Calculated properties

Q: What does DFT-PBEsol give for ordered Sc0.5In0.5N (#6)?
A: The effective mass of electrons is 0.36 m_e.

Q: What does LDA (VWN) give for LiIr (#187) (+6.75% shear deformation between [0001] and [11-20])?
A: The DOS within ~0.2 eV of EF is 0.631 states/eV per atom.

Q: What does DFT-r2SCAN give for Mg2Ge2N3Cl3 (#146)?
A: The crystal density is 3.751 g/cm³, the average nearest-neighbour interatomic distance is 2.098 angstrom, the a is 5.506 angstrom, the lattice constant c is 17.31 angstrom and the first-shell ⟨d⟩ at the Mg site is 2.315 angstrom.

Experimentally, Rh5B4 (hexagonal, P63/mmc) at ambient pressure has a = 3.306, c = 20.394 Å and a density of 9.6 g/cm³ (theoretical density from lattice).
Task: estimate the DFT-PBEsol result for Rh5B4 (#194) (under 2 GPa pressure).
Answer: a 3.313 angstrom, lattice constant c 20.07 angstrom, crystal density 9.707 g/cm³, average nearest-neighbour interatomic distance 2.118 angstrom, shortest center-to-vertex distance in the B coordination polyhedron 2.066 angstrom and maximum first-shell B–neighbour separation r_max 2.276 angstrom